[DD-PBE0 on HSE06 geometries] beta-gallium(III) oxide, point defect Os_Ga, charge +1, spin 1, on the Ga site with 6 O at a mean 2.00 Å, about Cs symmetry, nucleus: O with 2 Ga at 1.88 Å and 1 Os at 1.96 Å, 1.96 Å from the atom with the most spin: ¹⁷O isotropic hyperfine coupling constant = -3.45 MHz, ¹⁷O anisotropic hfi parameter (A∥ − a)/2 = -6.19 MHz, ¹⁷O quadrupole coupling constant = 6.20 MHz, site spin magnetisation (Voronoi-cell integration) = 0.133 electrons
[PBEsol on HSE06 geometries] wurtzite gallium(III) nitride (P6_3mc, hexagonal), Fe_Ga-O_N associate, charge 0, spin 2, about Cs symmetry, nucleus: O with 3 Ga at 1.96 to 1.98 Å and 1 Fe at 2.20 Å, part of the defect, 2.2 Å from the atom with the most spin: ¹⁷O isotropic hyperfine coupling constant = -8.75 MHz, ¹⁷O anisotropic hfi parameter (A∥ − a)/2 = -1.74 MHz, ¹⁷O quadrupole coupling constant = 2.52 MHz, site spin magnetisation (Voronoi-cell integration) = 0.059 electrons
[PBEsol on HSE06 geometries] MgO (Fm-3m), N on O's site next to N on O's site, charge +1, spin 1/2, about D2h symmetry, nucleus: O with 6 Mg at 2.05 to 2.19 Å, 2.78 Å from the atom with the most spin, mean of 4 alike (remark: this charge is never the stable one): ¹⁷O isotropic hyperfine coupling constant = 2.13 MHz, ¹⁷O anisotropic hfi parameter (A∥ − a)/2 = -2.08 MHz, site spin magnetisation (Voronoi-cell integration) = 0.012 electrons
[r²SCAN on HSE06 geometries] wurtzite zinc(II) oxide, Ag_Zn-V_Zn associate, charge +1, spin 1, about C1 symmetry, nucleus: O with 1 Ag at 1.89 Å and 2 Zn at 1.92 to 1.93 Å, 3.67 Å from the atom with the most spin (remark: the ground state is unsure; in a test radical the isotropic part was over 25% off the all-electron value): ¹⁷O isotropic hyperfine coupling constant = 0.20 MHz, ¹⁷O anisotropic hfi parameter (A∥ − a)/2 = -0.95 MHz
[DFT-HSE06] monoclinic hafnia, S_O-Ti_Hf associate, charge -1, spin 1/2, on the O site with 3 Hf at a mean 2.08 Å, about C1 symmetry, nucleus: O with 3 Hf at 2.04 to 2.12 Å, 2.97 Å from the atom with the most spin: ¹⁷O isotropic hyperfine coupling constant = -6.39 MHz, ¹⁷O anisotropic hfi parameter (A∥ − a)/2 = -1.49 MHz, ¹⁷O quadrupole coupling constant = 2.61 MHz, quadrupolar asymmetry parameter ηQ = 0.08, site spin magnetisation (Voronoi-cell integration) = 0.012 electrons, local s-channel spin population (PAW-sphere projection) = 0.001 electrons
[PBEsol on HSE06 geometries] α-quartz silicon dioxide, Zr_Si-Zr_Si associate, charge -1, spin 1/2, about C1 symmetry, nucleus: O with 1 Si at 1.58 Å and 1 Zr at 1.97 Å, 3.69 Å from the atom with the most spin (remark: a lower, rearranged state exists): ¹⁷O isotropic hyperfine coupling constant = -20.8 MHz, ¹⁷O anisotropic hfi parameter (A∥ − a)/2 = -3.25 MHz, ¹⁷O quadrupole coupling constant = -2.75 MHz, site spin magnetisation (Voronoi-cell integration) = 0.065 electrons
[DD-PBE0 on HSE06 geometries] antiferrodistortive STO, point defect Ir_Ti, charge +1, spin 1, about C1 symmetry, nucleus: O with 1 Ir at 1.96 Å, 1 Ti at 2.00 Å and 2 Sr at 2.65 to 2.75 Å, 1.96 Å from the atom with the most spin, mean of 2 alike (remark: some of the distortion may be the host's own): ¹⁷O isotropic hyperfine coupling constant = -1.73 MHz, ¹⁷O anisotropic hfi parameter (A∥ − a)/2 = -5.70 MHz, ¹⁷O quadrupole coupling constant = -6.02 MHz, site spin magnetisation (Voronoi-cell integration) = 0.066 electrons
[PBEsol on HSE06 geometries] alpha-quartz GeO2 (P3121), vacancy of Ge next to a vacancy of O, charge +1, spin 1/2, about C1 symmetry, nucleus: O with 1 Ge at 1.77 Å, with the most spin: ¹⁷O isotropic hyperfine coupling constant = -16.2 MHz, ¹⁷O anisotropic hfi parameter (A∥ − a)/2 = -116 MHz, ¹⁷O quadrupole coupling constant = -11.6 MHz, site spin magnetisation (Voronoi-cell integration) = 0.814 electrons
[DD-PBE0 on HSE06 geometries] α-Al2O3 (R-3c), F on O's site next to La on Al's site, charge 0, spin 1/2, about C1 symmetry, nucleus: O with 4 Al at 1.86 to 1.98 Å, 1.9 Å from the atom with the most spin (remark: this charge is never the stable one): ¹⁷O isotropic hyperfine coupling constant = -59.5 MHz, ¹⁷O anisotropic hfi parameter (A∥ − a)/2 = -4.37 MHz, ¹⁷O quadrupole coupling constant = 2.24 MHz, site spin magnetisation (Voronoi-cell integration) = 0.037 electrons
[r²SCAN on HSE06 geometries] monoclinic zirconium dioxide (P2_1/c, monoclinic), N_O-Sc_Zr associate, charge +1, spin 1/2, on the O site with 3 Zr at a mean 2.09 Å, about C1 symmetry, nucleus: O with 1 N at 1.38 Å, 1 Sc at 2.27 Å and 2 Zr at 2.28 Å, 1.38 Å from the atom with the most spin (remark: in a test radical the isotropic part was over 25% off the all-electron value): ¹⁷O isotropic hyperfine coupling constant = -23.3 MHz, ¹⁷O anisotropic hfi parameter (A∥ − a)/2 = -21.4 MHz
[r²SCAN on HSE06 geometries] IGZO (P2/m, monoclinic), Li_Zn-F_i associate, Ga and Zn ordered in rows, charge +1, spin 3/2, about C1 symmetry, nucleus: O with 1 Ga at 1.89 Å and 2 Zn at 2.00 to 2.02 Å, 5.77 Å from the atom with the most spin (remark: in a test radical the isotropic part was over 25% off the all-electron value): ¹⁷O isotropic hyperfine coupling constant = -25.5 MHz, ¹⁷O anisotropic hfi parameter (A∥ − a)/2 = -24.6 MHz
[DD-PBE0 on HSE06 geometries] HfZrO4 (Pc), Si on Hf's site next to interstitial O, polar orthorhombic phase, Hf and Zr in alternate (001) planes, charge +1, spin 1/2, about C1 symmetry, nucleus: O with 1 O at 1.31 Å and 1 Si at 1.83 Å, part of the defect and with the most spin (remark: this charge is never the stable one): ¹⁷O isotropic hyperfine coupling constant = -47.2 MHz, ¹⁷O anisotropic hfi parameter (A∥ − a)/2 = -98.9 MHz, ¹⁷O quadrupole coupling constant = 12.7 MHz, site spin magnetisation (Voronoi-cell integration) = 0.550 electrons
[DFT-HSE06] HfSiO4 (I41/amd), Ge on Hf's site, charge +1, spin 1/2, about C1 symmetry, nucleus: O with 1 Si at 1.57 Å and 1 Hf at 2.08 Å, 2.56 Å from the atom with the most spin: ¹⁷O isotropic hyperfine coupling constant = -10.4 MHz, ¹⁷O anisotropic hfi parameter (A∥ − a)/2 = -13.3 MHz, site spin magnetisation (Voronoi-cell integration) = 0.076 electrons, local s-channel spin population (PAW-sphere projection) = 0.002 electrons, site-projected net spin of p character (PAW sphere) = 0.068 electrons
[PBEsol on HSE06 geometries] c-indium(III) oxide, Mg_In-Ti_In associate, charge +1, spin 1/2, on the In site with 6 O at a mean 2.18 Å and the In site with 6 O at a mean 2.19 Å, about C1 symmetry, nucleus: O with 1 Ti at 1.93 Å and 3 In at 2.32 to 2.48 Å, 2.25 Å from the atom with the most spin (remark: a lower, rearranged state exists): ¹⁷O isotropic hyperfine coupling constant = -32.5 MHz, ¹⁷O anisotropic hfi parameter (A∥ − a)/2 = -49.4 MHz, ¹⁷O quadrupole coupling constant = -3.96 MHz, site spin magnetisation (Voronoi-cell integration) = 0.320 electrons
[DFT-HSE06] h-boron nitride (P6_3/mmc, hexagonal), B_N-O_N associate, at the measured lattice, charge 0, spin 1/2, about C1 symmetry, nucleus: O with 3 B at 1.44 to 1.53 Å, part of the defect, 2.62 Å from the atom with the most spin: ¹⁷O isotropic hyperfine coupling constant = 0.55 MHz, ¹⁷O anisotropic hfi parameter (A∥ − a)/2 = -1.35 MHz, ¹⁷O quadrupole coupling constant = 4.76 MHz, quadrupolar asymmetry parameter ηQ = 0.54, site spin magnetisation (Voronoi-cell integration) = 0.011 electrons, site-projected net spin of p character (PAW sphere) = 0.004 electrons
[DD-PBE0 on HSE06 geometries] rutile stannic oxide (P4_2/mnm, tetragonal), point defect Zn_Sn, charge +2, spin 2, about C2v symmetry, nucleus: O with 1 Zn at 2.08 Å and 2 Sn at 2.19 Å, 2.9 Å from the atom with the most spin, mean of 2 alike (remark: a lower, rearranged state exists): ¹⁷O isotropic hyperfine coupling constant = -12.9 MHz, ¹⁷O anisotropic hfi parameter (A∥ − a)/2 = -32.5 MHz, ¹⁷O quadrupole coupling constant = -13.5 MHz, site spin magnetisation (Voronoi-cell integration) = 0.905 electrons
[DFT-HSE06] ZrSiO4 (I41/amd), F on O's site next to a vacancy of O, charge 0, spin 1/2, about Cs symmetry, nucleus: O with 1 Si at 1.63 Å and 2 Zr at 2.14 to 2.26 Å, 3.05 Å from the atom with the most spin, mean of 2 alike (remark: this charge is never the stable one): ¹⁷O isotropic hyperfine coupling constant = -23.6 MHz, ¹⁷O anisotropic hfi parameter (A∥ − a)/2 = -5.35 MHz, site spin magnetisation (Voronoi-cell integration) = 0.049 electrons, local s-channel spin population (PAW-sphere projection) = 0.003 electrons, site-projected net spin of p character (PAW sphere) = 0.023 electrons